DFT results

M11 run on RbLiCuAs (space group P2_1/m, #11) finished: calculated band gap = 5.68 eV
r²SCAN run on ordered Hf0.75Zr0.25S0.5Se1.5, neutral V_Hf center (site 3 of 3) in a sheet, 36-atom cell finished: calculated largest energy gap near the Fermi level = 1.358 eV, calculated energy gap between occupied and unoccupied states = 1.358 eV
LDA run on WV3Se8 (space group Cm), sheet, 1 layer (remark: doubtful) finished: vacuum work function = 5.65 eV
r2SCAN+SOC run on Nb5Ru3 (space group P4/mmm, #123), (110) slab, 6.7 Å film finished: density of states within about 0.2 eV of the Fermi energy = 0.935 states/eV per atom
GGA-PBEsol run on Ni4Au2Sn7 (space group C2/m, #12) finished: density of states within about 0.4 eV of the Fermi energy = 0.380 states/eV per atom, arithmetic mean of the Voigt and Reuss shear moduli = 45.31 GPa, modulus of elasticity (Hill average) = 118.9 GPa, Poisson's ratio (Voigt–Reuss–Hill average) = 0.312, polycrystalline longitudinal sound velocity = 4.115 km s⁻¹, v_t (polycrystal) = 2.150 km s⁻¹
rVV10 run on VSnS4 (space group C2/m, #12) finished: volume per atom = 21.1 Å3/atom
r2SCAN+D3(BJ) run on cinnabar-type HgSe (space group P3_221, #154), Si_Se center, 16.7% Si finished: unit-cell edge length a = 4.176 angstrom, length of lattice vector c = 9.759 angstrom, average of the 2 shortest interatomic distances from the doping site = 2.513 angstrom, change in cell volume per atom = -4.547 %
GGA-PBEsol run on CoPd7 (space group Fm-3m), neutral Pd vacancy (next to 12 Pd), 32-atom cell, Pd-rich finished: defect formation enthalpy ΔH_f = 1.45 eV
AM05 run on TiTaCo2Al4 (space group P4mm), neutral Ti-on-Ta antisite, 32-atom cell finished: density of states within about 0.4 eV of the Fermi energy = 0.726 states/eV per atom
MACE-MPA-0 (machine-learned potential) run on Ba4ScNb3O12 (space group Im-3m), neutral O interstitial, 40-atom cell, from the pure elements finished: defect formation enthalpy ΔH_f = -1.02 eV
MS1 run on Hf3MoS4Te2Se2 (space group Cm, #8) finished: density of states within about 0.4 eV of the Fermi energy = 0.475 states/eV per atom
r²SCAN run on ordered Ga0.2Al0.8N (space group I-4, #82) finished: volume per atom = 10.6 Å3/atom
r²SCAN run on ScRh2CoC (space group P4/mmm, #123), Cu_Rh center, 1 in 12 finished: density of states within about 0.4 eV of the Fermi energy = 0.424 states/eV per atom
SevenNet-0 (machine-learned potential) run on Ti3NSe (space group Cmcm, #63) finished: arithmetic mean of the Voigt and Reuss shear moduli = 49.70 GPa, modulus of elasticity (Hill average) = 130.1 GPa, Poisson's ratio (Voigt–Reuss–Hill average) = 0.309, polycrystalline longitudinal sound velocity = 5.617 km s⁻¹, v_t (polycrystal) = 2.955 km s⁻¹, Debye temperature Θ_D from the average sound velocity = 410.1 K
MACE-MPA-0 (machine-learned potential) run on Y2Sc2In3N7 (space group C2/m), neutral Sc vacancy, 42-atom cell, from the pure elements finished: defect formation enthalpy ΔH_f = 6.85 eV
HSE06 run on Ba3HfZr2P6 (space group C2/m, #12) finished: density of states within about 0.4 eV of the Fermi energy = 0.104 states/eV per atom, highest zone-center phonon frequency of the computed cell = 318.2 1/cm, E_mix (ref. BaZrP2 and BaHfP2, both R-3m) = 0.377 meV/atom
GGA-PBEsol run on TaNb2Ge2 (space group P4/mbm, #127), As_Ge center, 1 in 12 finished: density of states within about 0.4 eV of the Fermi energy = 0.570 states/eV per atom
LDA run on MgZn6S7 (space group R3m), N substituting for S (site 7 of 7), 1 in 21 (remark: doubtful: it includes the strain energy of another functional's geometry) finished: substitutional energy = 2.21 eV
GGA-PBEsol run on FeCo3Ga2 (space group P4/mmm, #123), (110) slab, 4.0 Å film finished: surface energy = 2.00 J/m²
GGA-PBEsol run on ordered WS1.4Se0.6, Te_S center (site 3 of 7) in a sheet, 1 in 14 (remark: doubtful) finished: E_vac − E_CBM = 3.65 eV
HSE06 run on Ti2Ni2AlBi (space group I-42d), (110) surface, 10.3 Å film finished: E_vac − E_CBM = 3.80 eV
GGA-PBEsol run on Cu2TeSe3 (space group Cc) finished: volume per atom = 22.2 Å3/atom
vdW-DF3-opt1 run on In6AlAs4Sb3 (space group R3m, #160) finished: calculated energy gap between occupied and unoccupied states = 0.000 eV
GGA-PBEsol run on ordered ZnS0.25Se0.75 (space group P-4m2, #115) finished: calculated largest energy gap near the Fermi level = 1.384 eV, calculated energy gap between occupied and unoccupied states = 1.384 eV